First-principles data

monoclinic HfO2 [P21/c], C on O's site next to interstitial Cu, in its lowest form at each charge by DFT-r2SCAN (remark: the supercell may bias an open shell's anisotropy; not checked against measurements) => slope of the defect formation energy versus biaxial strain in the (001) plane (tensile positive) for charge state 0 -166 meV/%, slope of defect formation energy vs. axial tensile strain, uniaxial stress in the [100] direction, q = 0 -63 meV/%